{"formula": "reaction of Ru(CH2CHCHCH2)* with O* forming Ru* and CH2CHCHCH2O* on Ru(0001)", "xc": "rev-vdW-DF2", "d(Ru–C) at the transition state for the bond being cleaved [Å]": 3.34, "C–O distance in the transition state, forming bond [Å]": 1.94, "TS imaginary mode frequency with a frozen slab (absolute value) [1/cm]": 362, "total net Bader charge of the adsorbed species in the TS geometry [e]": -0.97, "zero-point energy correction to the forward activation energy [eV]": 0.00}